{"compound": "(010)-oriented AuVO4 surface", "space_group": "No. 15", "method": "r2SCAN", "specific surface energy [J/m^2]": 0.3}
{"compound": "LaTaO4", "space_group": "Pbca", "system": "(100) surface", "method": "r2SCAN", "specific surface energy [J/m^2]": 1.1}
{"compound": "Ni12Si", "space_group": "Im-3", "system": "(111) surface", "method": "r2SCAN", "specific surface energy [J/m^2]": 2.2}
{"compound": "La2BeB7", "space_group": "P4bm", "system": "(221) surface", "method": "r2SCAN", "specific surface energy [J/m^2]": 1.8}